BiSbSe2Te (Cm)
functional: optB86b-vdW
remark: doubtful: it includes the strain energy of another functional's geometry
enthalpy of mixing ΔH_mix from the R3m end members Sb₂Se₂Te and Bi₂Se₂Te: 2.072 meV/atom